Simulation summary

amorphous ternary oxide containing gallium and zinc in a mole ratio of 5 to 1, O atom (bonded to 3 Ga; 3.64 Å from the defect) at interstitial H (charge -1; as a hydroxyl; nearest metals Ga at 2.4 Å, Ga at 2.5 Å, Ga at 2.6 Å, Ga at 3.1 Å and Ga at 3.2 Å) | r2SCAN meta-GGA (remark: not checked against measurements; a learned potential made the glass; metals trap two of the electrons; includes a lasting rearrangement of the glass; without the cell's charged background, about 0.2 eV higher per unit of positive charge; with the core hole its sign may differ) | initial-state O 1s binding-energy shift (relative to its element's mean in the defect-free film) 0.73 eV | initial-state O 1s binding-energy shift (relative to the same atom without the defect) 0.41 eV